[r2SCAN meta-GGA] Ti3Ru (Immm), (012) surface: surface energy γ = 2.34 J/m^2
[r²SCAN+rVV10] Ca2Ga2Se2S3 (P-3m1, #164): bulk elastic modulus = 39 GPa
[DFT (PBEsol)] Mn5B6 (Cmmm): bulk elastic modulus = 277 GPa
[r2SCAN meta-GGA] Sr2Au6Si3 (P-62m): formation energy from the elements = -0.52 eV per atom